Simulation summary

formula; system; method; remark; surface excess energy per unit area relative to the parent crystal and gaseous H2O at 0 K, averaged over both sides [J m-2]; ΔE vs. bulk m-phase (P21/c) and free H2O at 0 K [meV per cation]
slab model of the orthorhombic Pca21 Hf0.5Zr0.5O2 (001) surface (free-standing, 8 cation layers); polar axis along c, alternating Hf/Zr layers, uptake of 2 H2O per 26 Å² on each face, face polarity labels taken from the as-cut slab; one-shot HSE06 on r²SCAN+rVV10 orbitals and geometries; "not checked against measurements; the film left that phase as it relaxed, and what it became depends on the search"; -0.190; 27.6